Calculated properties

Formula & System & Method & Remark & Mean static electronic polarizability ⟨α⟩ [Å³] \\
\hline
gaseous VMe4 & name: tetramethylvanadium & ωB97M-V without VV10//ωB97X-D3(BJ) & not checked against measurements & 14.5 \\
gaseous MoCl2(NCMe)2 & name: bis(acetonitrile)dichloromolybdenum & ωB97M-V without VV10//ωB97X-D3(BJ) & not checked against measurements & 21.2 \\